Calculated properties

crystal, method, remark, transition-state Nb–O bond length for the bond being broken [Å], TS imaginary mode frequency with a frozen slab (absolute value) [cm^-1], net Bader charge of the adsorbate at the transition state [e], ZPVE correction to the forward barrier height [eV]
surface step Nb(CH3O)(ads) → Nb(ads) + CH3O(ads) on NbSi2(10-12) with Si termination, rev-vdW-DF2, the surface itself rearranges; a much lower path may exist; an earlier saddle may be higher, 2.70, 30, -0.13, 0.00